[r2SCAN meta-GGA] an O vacancy with added H near the interface of amorphous HfO2 on amorphous Al2O3, 0.9 Å into the amorphous HfO2 from interface 1 (remark: one site in one model; a nearby site is lower; a lower state of another sort isn't counted; includes a wider rearrangement of the stack; not checked against measurements): E_bind of H (isolated-atom reference, positive = stable against loss of the atom), same charge +1 with and without the atom = 3.98 eV